Computed values

Q: What does DFT-r2SCAN give for CaY2Au4In in R-3m?
A: The In 5p orbital occupancy per atom is 2.6 and the occupied In 5p band centre relative to E_F is -2.83 eV.